DFT results

rev-vdW-DF2 run on (101)-oriented alpha-cristobalite SiO₂ with 4.9 Q3 Si-OH surface sites per nm², band of the antisymmetric Ga-C stretch of CH3 bonded to Ga (one mode per cell) at the reacting site after the step O-H* + GaMe3 → O-GaMe2* + CH4, slab model with a cell area of 1.6 nm² (remark: the product may have lower forms) finished: mean length of the stretching bonds = 1.956 Å
rev-vdW-DF2 run on H-terminated Si(001)-(2×1), band of the Si-B stretch of BH2 bonded to two Si (mixed with the wag of BH2 bonded to two Si; motion of the slab's own bonds; the higher in wavenumber of 2 such; one mode per cell) at the reacting site after the step BH3(g) + H* → BH2* + H2(g) (at a surface Si atom), slab model with a cell area of 2.4 nm² (remark: the product may have lower forms) finished: mean length of the stretching bonds = 1.938 Å